{"formula": "Mo3ReTe8", "sg": "Pmm2", "xc": "r2SCAN+rVV10", "cell volume per atom [Å^3/atom]": 25.6}
{"formula": "CsYNi4As4", "sg": "C2/m", "xc": "rSCAN", "cell volume per atom [Å^3/atom]": 20.8}
{"formula": "FeCo2Ni", "sg": "P-6m2", "xc": "DFT-PBE", "cell volume per atom [Å^3/atom]": 11.1}
{"formula": "Ge2Si5", "sg": "Cm", "case": "at 2 GPa", "xc": "GFN1-xTB (tight binding)", "cell volume per atom [Å^3/atom]": 22.1}